Crystal & Space group & Case & Theory & Result \\
\hline
Cd2P2Se6 & R-3, #148 & at a temperature of 300 K & r²SCAN+rVV10 & median heat-carrier speed in the least thermally conductive direction 1.3 km s⁻¹; median lifetime of phonons carrying heat along the worst-conducting direction 46 ps \\
CrAsS3 & Pnma, #62 & at a temperature of 300 K & r²SCAN+rVV10 & median heat-carrier speed in the least thermally conductive direction 1.6 km s⁻¹; median lifetime of phonons carrying heat along the worst-conducting direction 30 ps \\
SrMnIrO6 & P312 & at 300 K & r²SCAN+U & median group velocity of heat-carrying phonons along the direction of highest thermal conductivity 2.1 km s⁻¹; median heat-carrier lifetime in the most thermally conductive direction 11 ps \\
CdI2-type SiS2 & - & at a temperature of 600 K & r²SCAN+rVV10 & median group velocity of heat-carrying phonons along the direction of highest thermal conductivity 3.9 km s⁻¹; median heat-carrier lifetime in the most thermally conductive direction 2.2 ps \\
LiRhS2 & P-3m1 & at 300 K & DFT (r2SCAN) & median heat-carrier speed in the least thermally conductive direction 1.5 km s⁻¹; median lifetime of phonons carrying heat along the worst-conducting direction 7.3 ps \\
Ag2MgF8 & P21/c & at 600 K & DFT (r2SCAN) & median group velocity of heat-carrying phonons along the direction of highest thermal conductivity 1.5 km s⁻¹; median heat-carrier lifetime in the most thermally conductive direction 2.3 ps \\
AgIn3As2S2 & P-4m2, #115 & at a temperature of 600 K & r²SCAN+rVV10 & median group velocity of heat-carrying phonons along the direction of highest thermal conductivity 1.3 km s⁻¹; median heat-carrier lifetime in the most thermally conductive direction 2.7 ps \\
PKU-5 (Al4B6O15) & - & at 300 K & DFT (r2SCAN) & median group velocity of heat-carrying phonons along the direction of highest thermal conductivity 4.1 km s⁻¹; median heat-carrier lifetime in the most thermally conductive direction 12 ps \\
CaSiTeO6 & P312, #149 & at a temperature of 300 K & DFT (r2SCAN) & median group velocity of heat-carrying phonons along the direction of highest thermal conductivity 3.1 km s⁻¹; median heat-carrier lifetime in the most thermally conductive direction 11 ps \\
Cu2NiSnO4 & P2/m, #10 & at a temperature of 600 K & r²SCAN+U & median group velocity of heat-carrying phonons along the direction of highest thermal conductivity 3.4 km s⁻¹; median heat-carrier lifetime in the most thermally conductive direction 25 ps \\
CaRh2O4 & Pnma & at 600 K & DFT (r2SCAN) & median heat-carrier speed in the least thermally conductive direction 2.5 km s⁻¹; median lifetime of phonons carrying heat along the worst-conducting direction 4.4 ps \\
IrGe & Pnma, #62 & at a temperature of 300 K & DFT (r2SCAN) & median group velocity of heat-carrying phonons along the direction of highest thermal conductivity 1.9 km s⁻¹; median heat-carrier lifetime in the most thermally conductive direction 8.2 ps \\
KPd2O3 & R-3m, #166 & at a temperature of 600 K & DFT (r2SCAN) & median group velocity of heat-carrying phonons along the direction of highest thermal conductivity 2.3 km s⁻¹; median heat-carrier lifetime in the most thermally conductive direction 4.4 ps \\
Cs2Nb3O5Cl7 & C2/c, #15 & at a temperature of 300 K & r²SCAN+rVV10 & median heat-carrier speed in the least thermally conductive direction 2.0 km s⁻¹; median lifetime of phonons carrying heat along the worst-conducting direction 1.2 ps \\
FrLaF4 & Pnma & at 300 K & DFT (r2SCAN) & median heat-carrier speed in the least thermally conductive direction 1.6 km s⁻¹; median lifetime of phonons carrying heat along the worst-conducting direction 20 ps \\
La4N2Te3 & C2/m, #12 & at a temperature of 600 K & r²SCAN+rVV10 & median heat-carrier speed in the least thermally conductive direction 1.2 km s⁻¹; median lifetime of phonons carrying heat along the worst-conducting direction 5.2 ps \\
Si2Te3 & P-31m, #162 & at a temperature of 300 K & r²SCAN+rVV10 & median heat-carrier speed in the least thermally conductive direction 1.1 km s⁻¹; median lifetime of phonons carrying heat along the worst-conducting direction 34 ps \\
BaCaZnP2 & Cmc21, #36 & at a temperature of 600 K & r²SCAN+rVV10 & median group velocity of heat-carrying phonons along the direction of highest thermal conductivity 1.5 km s⁻¹; median heat-carrier lifetime in the most thermally conductive direction 3.8 ps \\
LiBa2B5O10 & P21/m & at 300 K & DFT (r2SCAN) & median heat-carrier speed in the least thermally conductive direction 1.6 km s⁻¹; median lifetime of phonons carrying heat along the worst-conducting direction 8.8 ps \\
SrPtIrO6 & P312 & at 600 K & DFT (r2SCAN) & median group velocity of heat-carrying phonons along the direction of highest thermal conductivity 1.9 km s⁻¹; median heat-carrier lifetime in the most thermally conductive direction 6.0 ps \\
CoMn2Ti2S8 & C2/m, #12 & at a temperature of 300 K & DFT (r2SCAN) & median group velocity of heat-carrying phonons along the direction of highest thermal conductivity 2.4 km s⁻¹; median heat-carrier lifetime in the most thermally conductive direction 4.4 ps \\
CaAl2Te4 & P4/nbm, #125 & at a temperature of 600 K & r²SCAN+rVV10 & median heat-carrier speed in the least thermally conductive direction 1.4 km s⁻¹; median lifetime of phonons carrying heat along the worst-conducting direction 5.0 ps \\
AgNiGaF6 & P-31c, #163 & at a temperature of 300 K & r²SCAN+U & median heat-carrier speed in the least thermally conductive direction 1.2 km s⁻¹; median lifetime of phonons carrying heat along the worst-conducting direction 4.4 ps \\
BiAsSe & Pnma, #62 & at a temperature of 600 K & r²SCAN+rVV10 & median heat-carrier speed in the least thermally conductive direction 1.0 km s⁻¹; median lifetime of phonons carrying heat along the worst-conducting direction 16 ps \\
CaV2O6 & C2/m & at 300 K & DFT (r2SCAN) & median group velocity of heat-carrying phonons along the direction of highest thermal conductivity 2.9 km s⁻¹; median heat-carrier lifetime in the most thermally conductive direction 1.2 ps \\
Sr2ScAlS5 & Cmc21, #36 & at a temperature of 300 K & DFT (r2SCAN) & median heat-carrier speed in the least thermally conductive direction 2.3 km s⁻¹; median lifetime of phonons carrying heat along the worst-conducting direction 18 ps \\
SrDy2O4 & Pnma, #62 & at a temperature of 600 K & DFT (r2SCAN) & median group velocity of heat-carrying phonons along the direction of highest thermal conductivity 2.0 km s⁻¹; median heat-carrier lifetime in the most thermally conductive direction 2.4 ps \\
CsAuSe3 & C2/c, #15 & at a temperature of 300 K & r²SCAN+rVV10 & median heat-carrier speed in the least thermally conductive direction 0.90 km s⁻¹; median lifetime of phonons carrying heat along the worst-conducting direction 6.2 ps \\
BaB2Se4 & Cc & at 300 K & r²SCAN+rVV10 & median group velocity of heat-carrying phonons along the direction of highest thermal conductivity 1.4 km s⁻¹; median heat-carrier lifetime in the most thermally conductive direction 3.5 ps \\
GeTeSe & P21/m & at 300 K & r²SCAN+rVV10 & median heat-carrier speed in the least thermally conductive direction 0.97 km s⁻¹; median lifetime of phonons carrying heat along the worst-conducting direction 13 ps \\
MnNb2S6 & C2/m, #12 & at a temperature of 600 K & r²SCAN+rVV10 & median group velocity of heat-carrying phonons along the direction of highest thermal conductivity 2.8 km s⁻¹; median heat-carrier lifetime in the most thermally conductive direction 7.2 ps \\
K2MnS2 & Ibam, #72 & at a temperature of 300 K & r²SCAN+rVV10 & median heat-carrier speed in the least thermally conductive direction 1.5 km s⁻¹; median lifetime of phonons carrying heat along the worst-conducting direction 7.6 ps \\